crystal  space group  case  functional  remark  result  experiment
Rh2FeAl  P4/mmm  -  MACE-MPA-0 (machine-learned potential)  -  formation energy -0.60 eV atom⁻¹  -
chalcopyrite zinc silicon nitride  -  -  DFT-PBEsol  -  C13 169.1 GPa; C33 304.1 GPa; C44 171.4 GPa; Poisson's ratio (Hill) 0.262; polycrystalline longitudinal sound velocity 8.688 km/s; polycrystalline transverse sound velocity 4.934 km/s  -
NaPt2Se3  R-3m  -  DFT-r2SCAN  -  atomic volume 23.1 Å3/atom  -
InMg  P4/mmm  -  DFT-PBEsol  -  electron-phonon resistivity at 300 K 5.3 uOhm cm  -
HfW₂C₂  Immm  -  SevenNet-l3i5 (machine-learned potential)  -  formation energy -0.32 eV atom⁻¹  -
Cs2SCl4IBr  I4mm  -  SOGGA  doubtful: it includes the strain energy of another functional's geometry  formation energy -1.05 eV atom⁻¹  -
SnPb3S2Se2  Cm  -  DFT-PBEsol  -  polycrystalline transverse sound velocity 2.022 km/s; Debye characteristic temperature from elastic data 224.6 K  -
FeCoB₂  Imm2  -  PBEsol+DMFT  -  largest local d moment surviving at long times in the paramagnet 0.235 μ_B; largest instantaneous d-shell magnetic moment 1.686 μ_B; quasiparticle mass enhancement 1.402  -
KSmSe2  R-3m  -  PET-OMat-S (machine-learned potential)  -  atomic volume 30.8 Å3/atom  -
zinc-blende cadmium(II) sulfide  -  +6.75% shear, axes [001] and [110]  DFT-PBEsol  doubtful  static k value 10.0  unstrained CdS (P63mc): static permittivity = 9.53 (300 K, for longitudinal acoustic mode)
Zr₅Ru₃  P4/mmm  -1.5% uniaxial strain parallel to [110]  CHGNet 0.3.0 (machine-learned potential)  -  softest optical mode frequency at q = 0 (negative if unstable) 27.28 1/cm  -
BaSr3Cl4Br4  I4mm  -  DFT-PBEsol  -  softest optical mode frequency at q = 0 (negative if unstable) 49.37 1/cm; direction-averaged optical dielectric constant 3.242; directionally averaged long-wavelength refractive index 1.800; ne − no -0.011  -